Computed values

* Ir(acac)3/AlCl3/H2 thermal ALD process for IrAl on Al/Ir-terminated IrAl(110), doses: 10 Pa for 2 s then 100 Pa for 10 s then 100 Pa for 10 s, with 5 s purges, acac: acetylacetonate: a mean-field microkinetic model on r2SCAN+rVV10//rev-vdW-DF2 (worse than guessing on published processes) (remark: this model missed its lab check; the model has no sink for the precursor's carbon, so any that stays limits growth; no growth of IrAl; that may be false, as this functional puts deposition too far uphill) net Al growth per cycle (300 °C) 0.020 atoms/nm², net Ir growth per cycle (300 °C) 0.020 atoms/nm², net Al growth per cycle (400 °C) 0.022 atoms/nm², net Ir growth per cycle (400 °C) 0.022 atoms/nm²
* thermal atomic layer deposition of RuAl on Al-terminated RuAl(100) using RuH$_2$(PF$_3$)$_4$ followed by Al(CH$_3$CH(CH$_2$)CH$_3$)3, doses: 10 Pa for 2 s then 100 Pa for 10 s, with 5 s purges: a mean-field microkinetic model on optB88-vdW//rev-vdW-DF2 (worse than guessing on published processes) (remark: this model missed its lab check; growth from the precursor alone may be false; the cycles deposit an excess of the co-reactant's metal, off the film's composition; the co-reactant alone keeps depositing its own metal; the outcome rests on a by-product's vapour pressure, which is very unsure) net Al growth per cycle (300 °C) 190000 atoms/nm², net Ru growth per cycle (300 °C) 1.5 atoms/nm²